## amorphous calcium-zirconium-titanium-phosphorus alloy (59 at.% Ca, 20 at.% Zr, 16 at.% Ti and 5 at.% P)
r2SCAN meta-GGA results
remark: a learned potential made the glass; the alloy has partly unmixed
300 K resistivity by the Kubo-Greenwood (KG) method: 159 μΩ cm

## amorphous Ca70Mg30
r2SCAN meta-GGA results
remark: a learned potential made the glass
300 K resistivity by the Kubo-Greenwood (KG) method: 61.7 μΩ cm

## amorphous tungsten-boron alloy (79 at.% W and 21 at.% B)
r2SCAN meta-GGA results
remark: a learned potential made the glass
300 K resistivity by the Kubo-Greenwood (KG) method: 158 μΩ cm

## amorphous tungsten-nickel-aluminum alloy (52 at.% W, 37 at.% Ni and 11 at.% Al)
r2SCAN meta-GGA results
remark: a learned potential made the glass; some cells are partly ordered
300 K resistivity by the Kubo-Greenwood (KG) method: 151 μΩ cm

## amorphous molybdenum-titanium-niobium alloy (72 at.% Mo, 16 at.% Ti and 12 at.% Nb)
r2SCAN meta-GGA results
remark: a learned potential made the glass; some cells are partly ordered
300 K resistivity by the Kubo-Greenwood (KG) method: 111 μΩ cm

## amorphous molybdenum-titanium-aluminum alloy (61 at.% Mo, 26 at.% Ti and 13 at.% Al)
r2SCAN meta-GGA results
remark: a learned potential made the glass; some cells are partly ordered
300 K resistivity by the Kubo-Greenwood (KG) method: 135 μΩ cm

## amorphous titanium-tantalum-copper alloy (55 at.% Ti, 30 at.% Ta and 15 at.% Cu)
r2SCAN meta-GGA results
remark: a learned potential made the glass; some cells are partly ordered
300 K resistivity by the Kubo-Greenwood (KG) method: 161 μΩ cm

## amorphous nickel-aluminum-silicon-boron alloy (50 at.% Ni, 29 at.% Al, 9 at.% Si and 12 at.% B)
r2SCAN meta-GGA results
remark: a learned potential made the glass; some cells are partly ordered
300 K resistivity by the Kubo-Greenwood (KG) method: 174 μΩ cm

## amorphous tungsten-boron alloy (64 at.% W and 36 at.% B)
r2SCAN meta-GGA results
remark: a learned potential made the glass
300 K resistivity by the Kubo-Greenwood (KG) method: 169 μΩ cm

## amorphous tungsten-hafnium-nickel alloy (51 at.% W, 39 at.% Hf and 10 at.% Ni)
r2SCAN meta-GGA results
remark: a learned potential made the glass; some cells are partly ordered
300 K resistivity by the Kubo-Greenwood (KG) method: 161 μΩ cm

## amorphous Ti50Al50
r2SCAN meta-GGA results
remark: a learned potential made the glass; some cells are partly ordered
300 K resistivity by the Kubo-Greenwood (KG) method: 213 μΩ cm

## amorphous Pd2CuNiP alloy
r2SCAN meta-GGA results
remark: a learned potential made the glass
300 K resistivity by the Kubo-Greenwood (KG) method: 149 μΩ cm

## amorphous Ta62Cu38
r2SCAN meta-GGA results
remark: a learned potential made the glass; some cells are partly ordered
300 K resistivity by the Kubo-Greenwood (KG) method: 153 μΩ cm

## amorphous titanium-zirconium-silicon-boron alloy (37 at.% Ti, 27 at.% Zr, 16 at.% Si and 20 at.% B)
r2SCAN meta-GGA results
remark: a learned potential made the glass
300 K resistivity by the Kubo-Greenwood (KG) method: 215 μΩ cm

## amorphous nickel-gold-phosphorus alloy (44 at.% Ni, 31 at.% Au and 25 at.% P)
r2SCAN meta-GGA results
remark: a learned potential made the glass; the alloy has partly unmixed
300 K resistivity by the Kubo-Greenwood (KG) method: 154 μΩ cm

## amorphous tungsten-zirconium-boron alloy (77 at.% W, 13 at.% Zr and 10 at.% B)
r2SCAN meta-GGA results
remark: a learned potential made the glass
300 K resistivity by the Kubo-Greenwood (KG) method: 156 μΩ cm

## amorphous molybdenum-boron-phosphorus (54 at.% Mo, 40 at.% B and 6 at.% P)
r2SCAN meta-GGA results
remark: a learned potential made the glass
300 K resistivity by the Kubo-Greenwood (KG) method: 157 μΩ cm

## amorphous titanium-silicon-nitrogen (55 at.% Ti, 20 at.% Si and 25 at.% N)
r2SCAN meta-GGA results
remark: a learned potential made the glass
300 K resistivity by the Kubo-Greenwood (KG) method: 227 μΩ cm

## amorphous tungsten-phosphorus alloy (76 at.% W and 24 at.% P)
r2SCAN meta-GGA results
remark: a learned potential made the glass
300 K resistivity by the Kubo-Greenwood (KG) method: 176 μΩ cm

## amorphous zirconium-tantalum-nickel alloy (59 at.% Zr, 34 at.% Ta and 7 at.% Ni)
r2SCAN meta-GGA results
remark: a learned potential made the glass
300 K resistivity by the Kubo-Greenwood (KG) method: 142 μΩ cm